Calculated properties

1. polar orthorhombic (Pca21) ZrO2 with Y on 3.12% of the cation sites and Ta on 3.12% of the cation sites, stress-free, one quasi-random Zr30YTaO64 cell, lowest unconstrained path found for polarization reversal in 32 formula units: DFT-PBEsol (remark: not checked against measurements) switching barrier 33.1 meV per formula unit